Calculated properties

A Ga atom (bonded to 6 O; to 5 O without the defect; 2.52 Å from the defect) at an O vacancy holding two H (charge +2; as one H on metal and a hydroxyl; the missing O was bonded to 1 In and 2 Ga; nearest metals Ga at 1.8 Å, Ga at 2.0 Å, In at 2.6 Å, In at 3.3 Å and In at 3.3 Å) in amorphous InGaO_x (In/Ga = 2/1) was studied in LAK on r2SCAN geometries (remark: such values missed their lab check; a learned potential made the glass; includes a lasting rearrangement of the glass), where its ⁷¹Ga QCC (C_Q) equals 24.2 MHz.
Within LAK on r2SCAN geometries, a Ga atom (neighbours O at 1.81, 1.85 and 1.93 Å; H at 1.57 Å; nearest metal Ga at 3.08 Å; 1.57 Å from the defect) at an O vacancy holding one H (charge -1; as H on metal; the missing O was bonded to 2 Ga and 1 Zn; nearest metals Zn at 1.6 Å, Ga at 1.7 Å, Ga at 1.9 Å, Ga at 3.2 Å and Ga at 3.2 Å) in amorphous In-Ga-Zn oxide (In:Ga:Zn = 1:4:1) (remark: such values missed their lab check; a learned potential made the glass; metals trap two of the electrons, and in HSE06 such forms are almost never as stable as charge +1) is found to have a ⁷¹Ga QCC (C_Q) of 28.5 MHz and a quadrupole asymmetry parameter η of 0.26.
A Ga atom (bonded to 4 O; 3.94 Å from the defect) at interstitial H (charge -1; as a hydroxyl; nearest metals Zn at 2.2 Å, Zn at 2.4 Å, Ga at 2.5 Å, Ga at 3.0 Å and Ga at 3.0 Å) in amorphous GaZnO_x (Ga/Zn = 1/1) was studied in LAK on r2SCAN geometries (remark: such values missed their lab check; a learned potential made the glass; metals trap two of the electrons; includes a lasting rearrangement of the glass), where its ⁷¹Ga QCC (C_Q) equals 9.8 MHz.
A Ga atom (bonded to 4 O; 3.12 Å from the defect) at an O vacancy with two H 4.2 and 7.2 Å away (charge +2; as one H on metal and a hydroxyl; the missing O was bonded to 3 Ga; the metals nearest to the vacant site are Ga at 1.9 Å, Ga at 2.2 Å, Ga at 2.3 Å, Ga at 3.0 Å and Ga at 3.0 Å) in amorphous InGaO_x (In/Ga = 1/5) was studied in LAK on r2SCAN geometries (remark: such values missed their lab check; a learned potential made the glass), where its ⁷¹Ga QCC (C_Q) equals 20.2 MHz.
Within r²SCAN, a Ga atom (bonded to 5 O; 3.97 Å from the defect) at an O vacancy holding two H (charge 0; as two H on metals; the missing O was bonded to 2 Ga and 1 Zn; nearest metals Ga at 1.7 Å, Ga at 1.9 Å, Zn at 2.0 Å, Zn at 3.0 Å and Ga at 3.1 Å) in amorphous GaZnO_x (Ga/Zn = 2/1) (remark: such values missed their lab check; a learned potential made the glass) is found to have a ⁷¹Ga QCC (C_Q) of 15.1 MHz and a quadrupole asymmetry parameter η of 0.37.
A Ga atom (neighbours O at 1.83, 1.84 and 1.87 Å; H at 1.62 Å; nearest metal Ga at 3.00 Å; 1.44 Å from the defect) at an O vacancy holding one H (charge -1; as H on metal; the missing O was bonded to 1 In and 3 Ga; nearest metals Ga at 1.4 Å, Ga at 2.0 Å, Ga at 2.3 Å, In at 3.1 Å and Ga at 3.3 Å) in amorphous InGaO_x (In/Ga = 1/2) was studied in LAK on r2SCAN geometries (remark: such values missed their lab check; a learned potential made the glass; metals trap two of the electrons, and in HSE06 such forms are almost never as stable as charge +1), where its ⁷¹Ga QCC (C_Q) equals -20.4 MHz and its quadrupole asymmetry parameter η equals 0.65.
Within HSE06 on r2SCAN geometries, a Ga atom (bonded to 4 O; 2.89 Å from the defect) at an O vacancy with one H 2.4 Å away (charge -1; as H on metal; the missing O was bonded to 2 In, 1 Ga and 1 Zn; the metals nearest to the vacant site are In at 1.5 Å, In at 1.8 Å, Zn at 2.6 Å, Ga at 2.9 Å and Zn at 3.7 Å) in amorphous InGaZnO_x (In/Ga/Zn molar ratio 5/1/3) (remark: such values missed their lab check; a learned potential made the glass; it may ionize in a larger cell; metals trap two of the electrons, and in HSE06 such forms are almost never as stable as charge +1) is found to have a ⁷¹Ga QCC (C_Q) of 20.9 MHz.
Within r²SCAN, a Ga atom (bonded to 4 O; 3.72 Å from the defect) at an O vacancy holding one H (charge +1; as H on metal; the missing O was bonded to 4 Zn; nearest metals Zn at 1.6 Å, Zn at 2.0 Å, Zn at 2.1 Å, Zn at 2.9 Å and Zn at 3.5 Å) in amorphous GaZnO_x (Ga/Zn = 1/5) (remark: such values missed their lab check; a learned potential made the glass) is found to have a ⁷¹Ga QCC (C_Q) of 7.8 MHz and a quadrupole asymmetry parameter η of 0.79.